First-principles data

RPBE at r²SCAN's lattice gives the oxygen-titanium pair (O_i–Ti_In) in c-In2O3 (q = -1, point group C1) a length of the defect's O-Ti bond of 1.804 Å.
LAK on r²SCAN geometries gives an O atom (bonded to 3 In and 1 Zn; 3.49 Å from the defect) at an O vacancy holding one H (charge +1; as H on metal; the missing O was bonded to 2 In and 2 Zn; nearest metals Zn at 2.0 Å, In at 2.1 Å, Zn at 2.1 Å, In at 2.5 Å and Zn at 2.9 Å) in indium zinc oxide (amorphous, 1 In per 2 Zn) (remark: such values missed their lab check; a learned potential made the glass; the sign means little, as η is near 1) a ¹⁷O quadrupole coupling constant (C_Q) of -2.39 MHz.
rev-vdW-DF2 gives OCCH2CC(O)O* dissociation into CH2CC(O)O* and CO* on Ir(100) (remark: this method missed its lab check) an activation energy from the adsorbed reactant of 0.76 eV.
LAK on r²SCAN geometries gives an O atom (bonded to 1 In and 3 Zn; 2.94 Å from the defect) at an O vacancy holding two H (charge 0; as two H on metals; the missing O was bonded to 4 Zn; nearest metals Zn at 1.7 Å, Zn at 2.0 Å, Zn at 2.1 Å, Zn at 2.6 Å and In at 3.1 Å) in amorphous In-Zn oxide (In:Zn = 1:5) (remark: such values missed their lab check; a learned potential made the glass) a ¹⁷O quadrupole coupling constant (C_Q) of -1.76 MHz.
rev-vdW-DF2 gives SiH3SiH2 adsorbed on the (111) surface of Rh precovered with 2.5 Me-amd per nm² (1.57 nm² cell, Me-amd: N,N'-dimethylacetamidinate) (remark: an adsorbate has partly split) a sum of net atomic Bader charges over the adsorbate of 1.26 e, a Δφ on adsorption of 0.02 eV and a maximum harmonic vibrational wavenumber of the adsorbate of 2055 1/cm.
TASK gives a Ga vacancy near the interface of pseudomorphic Al0.5Ga0.5N on GaN(0001) (3.6 Å into the GaN from interface 1, the Ga face, (0001), of GaN against Al0.5Ga0.5N, at a site bonded to 4 N) (remark: one site in one model; the same calculation in HSE06 missed its lab check) a (0/-1) charge transition level above the VBM of GaN of 0.87 eV, a (-1/-2) charge transition level above the VBM of GaN of 1.31 eV and a (-2/-3) charge transition level above the VBM of GaN of 1.73 eV.
RPBE at r²SCAN's lattice gives a phosphorus-on-indium antisite (P_In) in InP (tetrahedral Td center with net charge +1) (remark: the structure changed as it relaxed; the cell may be too small) an average P–P bond length over 4 bonds to the defect P in a 64-site supercell with one k-point of 2.333 Å.
r²SCAN ΔSCF on r²SCAN+rVV10 geometries gives a C atom (in a molecule with no bond to the surface; bonded to H, C and N; one of 2 alike) of intact adsorbed 1,3-dimethylimidazol-2-ylidene on Si(100)-(2×1) slab with one OH at the same end of every dimer in a row and one H at the opposite end (coverage = 0.85/nm2) (remark: not checked against measurements; the surface is metastable, as it has a lower form; at best metastable, as a reacted form is lower) a core-level C 1s binding-energy shift (relative to C bonded to H, C and N in gaseous IMe) of 0.33 eV, an initial-state part of the C 1s shift (relative to C bonded to H, C and N in gaseous IMe) of 1.40 eV and a final-state (screening) part of the C 1s shift (relative to C bonded to H, C and N in gaseous IMe) of -1.07 eV.
one-shot HSE06 on r²SCAN+rVV10 orbitals and geometries gives an unsupported (211) nanosheet comprising 5 cationic layers of antipolar Pbca-ZrO2 (Miller indices referred to a 10.1 × 5.3 × 5.1 Å cell, 3 HF adsorbed per 91 Å² surface cell on each side) (remark: not checked against measurements; sensitive to the arrangement of H; the k-mesh can miss a band edge) an energy from the valence band maximum to the vacuum level (average of both surfaces) of 7.92 eV, a mean electron affinity of the two faces of 2.29 eV and a theoretical Eg (counting any surface states) of 5.6 eV.
DFT-r2SCAN gives a Zn atom (bonded to 4 O at 1.90 to 2.07 Å) (the higher in coupling of 2 such) in gallium zinc oxide (amorphous, 1 Ga per 5 Zn) (quenched sample no. 5, free of defects) (remark: such values missed their lab check; a learned potential made the glass) a ⁶⁷Zn quadrupole coupling constant (C_Q) of 26.0 MHz and an asymmetry parameter of the nuclear quadrupole interaction of 0.34.
r²SCAN+rVV10 gives a SnS-type SnGeSeTe monolayer with Ge and Te on top and Sn and Se on the bottom (undistorted form, lattice and atoms fully relaxed) (remark: not checked against measurements) an energy measured from that of the polar phase of 44.93 meV per 4-atom cell.
DFT-PBEsol gives a single Al adatom on monolayer 1T-HfSe2 (remark: the same calculation in r2SCAN+rVV10 missed its lab check on barriers) a hopping barrier along the easiest diffusion direction of 0.236 eV.
r²SCAN+rVV10 predicts that Be and Hf co-doped wurtzite GaN (8.33% and 8.33% of cation sites, respectively) (fully relaxed, single Ga40Be4Hf4N48 SQS) (remark: not checked against measurements) has a unit-cell edge length a of 3.185 Å and a c-axis lattice parameter of 5.146 Å.
RPBE//rev-vdW-DF2 predicts that Hf(HCl)(NH)Cl on Hf/N-terminated HfN(100) (remark: the same calculation in rev-vdW-DF2 missed its lab check) has a formation energy w.r.t. Hf(s) + HCl(g) + NH3(g) + H2(g) of -2.56 eV.
r²SCAN+rVV10//rev-vdW-DF2 predicts that the reaction Ru(acac)2(CO)2* → Ru(acac)(CO)2* + acac* on Ru(0001) precovered with 3.8 NH per nm² (1.59 nm² cell, acac: acetylacetonate) (remark: the same calculation in rev-vdW-DF2 missed its lab check on clean surfaces' barriers; any barrier to entering the layer is left out; DFT didn't follow the whole path) has a saddle-point energy with respect to the gaseous reactant of -2.12 eV.
RPBE on rescaled r²SCAN geometries gives the phosphorus interstitial (P_i) in cubic Mo3Si in Pm-3n, #223 (minimum-energy position, for PH3 decomposing to dissolved P and free H2) (remark: not checked against measurements) a solution energy without ZPE correction of 5.14 eV and an energy of solution corrected for zero-point vibrations using r2SCAN frequencies of 4.99 eV.
DFT-PBEsol predicts that the tantalum–vacancy pair (Vac_Au–Ta_Au) in Au (in the lowest-lying minimum on its diffusion path) (remark: this method missed its lab check) has a defect relaxation volume of -6.7 Å^3.
PBEsol ΔSCF on r²SCAN+rVV10 geometries gives a surface O atom (bonded to 2 Al, and to In of the adsorbate; 0.1 Å above the adsorbate-free surface's top heavy atom) beside reacted InMe3 (split into C2H6In (on O) and CH3 (on Al)) on pristine surface of amorphous Al2O3 (coverage = 0.90/nm2) (remark: its lab check passed, but had no case like this; one small patch, and a learned potential made the glass; other products may be lower) an O 1s BE (vs. E_vac of the adsorbate-free surface, one-point calibration to experiment) of 536.07 eV and an O 1s chemical shift referenced to the substrate's own O 1s line of -0.82 eV.
r²SCAN on an unrelaxed geometry taken from a crystal predicts that gaseous Cr2(C11H19N2)4 (C11H19N2 has SMILES CC(C)(C)c1cc(C(C)(C)C)[n-]n1) (from the P2/c crystal, 4 f.u. per primitive cell) (remark: the crystal's bond lengths may be wrong, to judge by measurements) has an energy of the S = 4 state relative to the broken-symmetry S = 0 state of 60 kJ/mol, an energy of the S = 3 state relative to the broken-symmetry S = 0 state of 87 kJ/mol, an energy of the broken-symmetry S = 1 state relative to the broken-symmetry S = 0 state of 120.0 kJ/mol, an energy of the S = 2 state relative to the broken-symmetry S = 0 state of 148 kJ/mol, an energy of the S = 5 state relative to the broken-symmetry S = 0 state of 485 kJ/mol and an energy of the S = 0 state relative to the broken-symmetry S = 0 state of 535 kJ/mol.
ωB97X-D3(BJ) predicts that the reaction Ti(N(CH3)2)4(g) + SiH2Cl2(g) → Ti(N(CH3)2)3(SiHCl2)(g) + HN(CH3)2(g) has an entropy of the singlet transition state for step 2 of 2 relative to the separated reactants at 298 K and 1 bar of -192.9 J/(mol K) and a zero-point correction to the barrier measured from the separated reactants for step 2 of 2 on the singlet pathway of 18.7 kJ mol⁻¹.
rev-vdW-DF2 gives an ordered monolayer of the phosphonic acid C11H25O3P (R-PO(OH)2 → RPO3H* + ½ H2, R = undecyl) on clean Pt(111) (molecular coverage 5 nm⁻², 1 per periodic cell) (remark: this kind of calculation missed its lab check; includes a rearrangement of the surface) a coating thickness t (highest atom of the surface before coating to highest atom of the monolayer, H ignored) of 15.3 Å.
r²SCAN+rVV10 gives the band of the antisymmetric C-H stretch of CH3 bonded to C (6 modes per cell) at the reacting site after the step Ge-H* + Hf(NEtMe)4 → Ge-Hf(NEtMe)3* + HNEtMe on H-passivated Ge(100)-2×1 surface made up of H–Ge–Ge–H dimers (cell area 1.3 nm²) (remark: not checked against measurements; the product may have lower forms) an IR intensity per cell with the field normal to the surface of 29 km/mol.
HISS predicts that an O vacancy near the interface of monoclinic ZrO2 with its (001) face on amorphous SiO2 (1.9 Å into the amorphous SiO2 from interface 2, at a site bonded to 2 Si, Fermi level at the VBM of monoclinic ZrO2, against O2 molecules) (remark: one site in one model; not checked against measurements) has an E^f (q = +1) of 3.95 eV and an E^f (q = 0) of 5.64 eV.
HSE06 on r²SCAN geometries predicts that an O atom (bonded to 2 In and 1 Ga at 1.91 to 2.05 Å) in amorphous oxide with a metal composition of In:Ga:Zn = 2:3:1 (quenched sample no. 4, free of defects) (remark: such values missed their lab check; a learned potential made the glass) has a ¹⁷O quadrupole coupling constant (C_Q) of 5.87 MHz.
DFT-r2SCAN predicts that a Zn atom (bonded to 5 O; 3.25 Å from the defect) at interstitial H (charge +1; as a hydroxyl; nearest metals Ga at 2.5 Å, Ga at 2.5 Å, Ga at 2.8 Å, Zn at 3.1 Å and Zn at 3.3 Å) in gallium zinc oxide (amorphous, 5 Ga per 1 Zn) (remark: not checked against measurements; a learned potential made the glass; without the cell's charged background, about 0.2 eV higher per unit of positive charge; with the core hole its sign may differ) has an initial-state contribution to the Zn 1s binding energy shift from the average over Zn atoms in the defect-free film of -0.01 eV and an initial-state Zn 1s core-level binding energy shift relative to the same atom in the defect-free structure of 0.15 eV.
TASK on r²SCAN geometries gives Te-substituted Si3Ge (P-4m2, 3.12% of Ge atoms replaced, dopant density 3.8×10²⁰ cm⁻³) (periodically doped ordered alloy, neutral impurities, r2SCAN cell parameters from before doping, excluding SOC) (remark: the same calculation in HSE06 missed its lab check) a theoretical doped-minus-undoped band gap difference using the host-like band edges of -0.251 eV.
harmonic transition-state theory on rev-vdW-DF2 gives the reaction AlCpCl2* → AlCl2* + (Cp)* on Al-terminated NiAl(100) (remark: this method missed its lab check on barriers; an adsorbate's ring lies on the surface, and has nearly left its metal) a log10 of the forward rate constant in s⁻¹ at 200 °C of 12.4, a log10 of the forward rate constant in s⁻¹ at 300 °C of 12.6 and a log10 of the forward rate constant in s⁻¹ at 400 °C of 12.7.
HSE06-D3(BJ)//r²SCAN+rVV10 predicts that the reaction Zn(DME)* + 2 F* → Zn vacancy + ZnF2(DME)(g) (DME = 1,2-dimethoxyethane) at a top Zn atom (originally bonded to 5 F) on (110) surface of ZnF2 (1.65 nm² surface cell) (remark: not checked against measurements) has a ΔE_des of the etch product of 4.32 eV.
r²SCAN+rVV10 predicts that the reaction O-AlMe(OiPr)* + H2O → O-Al(OH)(OiPr)* + CH4 (co-reactant's ligand exchange; following O-H* + AlMe2(OiPr) → O-AlMe(OiPr)* + CH4; the grafted Al is bonded to one O and one OH of the surface) on hydroxylated m-HfO2(-111) with 2.3 terminal and 2.3 bridging OH groups per nm² (1.31 nm² surface cell) has a ZPE contribution to the surface reaction barrier Ea, referenced to the adsorbed reactant of -0.11 eV, a ZPE correction to the apparent activation barrier, measured from the separated reactants of 0.01 eV, a zero-point energy correction to the adsorption energy before reaction of 0.12 eV and a ZPE correction to the reaction energy, separated reactants → separated products of 0.04 eV.
DD-r²SCAN gives the hydrogen-oxygen pair (H_i–O_N) in β-Si3N4 in P6_3/m, #176 (3-coordinate N site, mean N–Si bond length 1.74 Å, spin-only moments 1 μB (charge -1) and 0 μB (charge -2), charge -1 in a higher-lying local minimum) (remark: one charge is never the lowest (negative U); it has rearranged away from the named sites; the pair isn't bound at some charges; one vibration describes it poorly; such barriers missed their lab check, and real ones can be far lower) a classical barrier for electron capture at charge state -1 (configuration-coordinate diagram) of 0.05 eV, a Marcus activation energy for electron capture by the defect in charge state -1 of 0.01 eV and a Marcus activation energy for hole capture by the defect in charge state -2 of 0.85 eV.
r²SCAN+rVV10 predicts that a shorted capacitor of tetragonal (P4mm) BaTiO3 (001) between Cr(001) electrodes (17 cation planes thick, ending in BaO, bcc Cr strained to fit the film, started as one domain, polarity named as it started, at the interface that the polarization points toward) (remark: not checked against measurements; the film split into two opposed domains, so its polarization and field are only means) has an area-normalised count of contacts from film oxygen to electrode chromium of 6.4 per nm², a shortest contact distance between film O and electrode Cr atoms of 1.75 Å, an avg. contact length, film O to electrode Cr of 1.75 Å, an area-normalised count of contacts from film barium to electrode chromium of 31.8 per nm², a shortest contact distance between film Ba and electrode Cr atoms of 2.75 Å and an avg. contact length, film Ba to electrode Cr of 3.48 Å.
r²SCAN+rVV10 predicts that N2H4 adsorbed on a freestanding MoS2 monolayer with one S vacancy per 16 top-layer S sites (molecularly adsorbed at 0.72 per nm²) has an adsorbate charge state from Bader charge analysis (net charge, electron gain negative) of 0.15 e and a vacuum energy level shift on adsorption of -0.30 eV.